formula, space group, method, result, experimental value
Ti9Ta3Pd16, P4/mmm, DFT (r2SCAN), calculated density 10.13 g cm⁻³; cohesive energy 5.25 eV/atom; electronic density of states at the Fermi level N(E_F) 0.717 per eV per atom, -
CsSc3Th2Se6, P-3m1, DFT (r2SCAN), calculated density 6.68 g cm⁻³; ΔE vs. competing phases 34 meV/atom; cohesive energy 5.09 eV/atom; electronic density of states at the Fermi level N(E_F) 0.47 per eV per atom, -
YFeB2, Pnma, DFT (r2SCAN), calculated density 5.84 g cm⁻³; ΔE vs. competing phases 61 meV/atom; cohesive energy 5.71 eV/atom; electronic density of states at the Fermi level N(E_F) 0.27 per eV per atom, -
CsY10O10, I4/mmm, r²SCAN+rVV10, calculated density 3.97 g cm⁻³; ΔE vs. competing phases 74 meV/atom; cohesive energy 6.50 eV/atom; electronic density of states at the Fermi level N(E_F) 0.33 per eV per atom, -
Zr36Ni11N12Po, Pmm2, DFT (r2SCAN), calculated density 7.26 g cm⁻³; ΔE vs. competing phases 26 meV/atom; cohesive energy 6.29 eV/atom; electronic density of states at the Fermi level N(E_F) 0.55 per eV per atom, -
Ca9Fe2N8, C2/m, DFT (r2SCAN), calculated density 2.98 g cm⁻³; ΔE vs. competing phases 63 meV/atom; cohesive energy 4.38 eV/atom, -
CsY3Al4Te2, P-6m2, DFT (r2SCAN), calculated density 4.39 g cm⁻³; ΔE vs. competing phases 106 meV/atom; cohesive energy 4.10 eV/atom; electronic density of states at the Fermi level N(E_F) 0.17 per eV per atom, -
TaNi5Bi2, I4/mmm, r²SCAN+rVV10, calculated density 11.36 g cm⁻³; cohesive energy 4.82 eV/atom; electronic density of states at the Fermi level N(E_F) 0.594 per eV per atom, -
TcIrAl3, Cmcm, DFT (r2SCAN), calculated density 8.94 g cm⁻³; ΔE vs. competing phases -12 meV/atom; cohesive energy 5.58 eV/atom; electronic density of states at the Fermi level N(E_F) 0.27 per eV per atom, -
ZnGaAlGeN4, P21, DFT (r2SCAN), calculated density 5.41 g cm⁻³; ΔE vs. competing phases 32 meV/atom; cohesive energy 4.57 eV/atom, -
Al3RhS6, R3, rev-vdW-DF2, calculated density 3.65 g cm⁻³; ΔE vs. competing phases 39 meV/atom, -
Zr2Si2SbSe, P4/nmm, DFT (r2SCAN), calculated density 6.26 g cm⁻³; ΔE vs. competing phases 14 meV/atom; cohesive energy 5.21 eV/atom; electronic density of states at the Fermi level N(E_F) 0.26 per eV per atom, -
BiMg2ScMo6O24, Pc, DFT (r2SCAN), calculated density 3.60 g cm⁻³; ΔE vs. competing phases 42 meV/atom; cohesive energy 5.51 eV/atom, -
Ir3PdSi2, P-4m2, DFT (r2SCAN), calculated density 13.82 g cm⁻³; ΔE vs. competing phases 16 meV/atom; cohesive energy 6.39 eV/atom; electronic density of states at the Fermi level N(E_F) 0.50 per eV per atom, -
Ba2Y2Ni4Ir3, C2/m, DFT (r2SCAN), calculated density 9.09 g cm⁻³; ΔE vs. competing phases 114 meV/atom; cohesive energy 5.11 eV/atom; electronic density of states at the Fermi level N(E_F) 0.78 per eV per atom, -
Ni2Cu7Be8Pb, P4/nmm, DFT (r2SCAN), calculated density 7.17 g cm⁻³; ΔE vs. competing phases 35 meV/atom; cohesive energy 4.02 eV/atom; electronic density of states at the Fermi level N(E_F) 0.32 per eV per atom, -
KVO3, Pbcm, DFT (r2SCAN), calculated density 2.93 g cm⁻³; ΔE vs. competing phases -19 meV/atom; cohesive energy 5.35 eV/atom, "density 2.9 g/cm³ (orthorhombic, directly measured)"
Ti6O11, C2/m, DFT (r2SCAN), calculated density 3.50 g cm⁻³; ΔE vs. competing phases 82 meV/atom; cohesive energy 6.70 eV/atom; electronic density of states at the Fermi level N(E_F) 0.26 per eV per atom, Ti6O11 (P-1): cohesive energy 6.5652 eV per atom (0 K)
NiZr2Te2, P-3m1, DFT-LDA, calculated density 7.14 g cm⁻³; ΔE vs. competing phases 403 meV/atom; electronic density of states at the Fermi level N(E_F) 1.38 per eV per atom, -
Ag16CdIn15Se16S15I, P1, HSEsol, calculated density 5.48 g cm⁻³; ΔE vs. competing phases 17 meV/atom, -
platinum digermanide, Cmce, DFT (r2SCAN), calculated density 10.86 g cm⁻³; ΔE vs. competing phases 52 meV/atom; cohesive energy 4.76 eV/atom; electronic density of states at the Fermi level N(E_F) 0.20 per eV per atom, -
Cu3Sb2Te3, Pmmn, DFT (r2SCAN), calculated density 6.18 g cm⁻³; ΔE vs. competing phases 0 meV/atom; cohesive energy 3.03 eV/atom; electronic density of states at the Fermi level N(E_F) 0.28 per eV per atom, -
RhPdCu2ZnAl3, R3m, HSEsol, calculated density 7.67 g cm⁻³; ΔE vs. competing phases 56 meV/atom, -
Hf6C5As2, R-3m, r²SCAN+rVV10, calculated density 11.09 g cm⁻³; cohesive energy 7.49 eV/atom; electronic density of states at the Fermi level N(E_F) 0.138 per eV per atom, -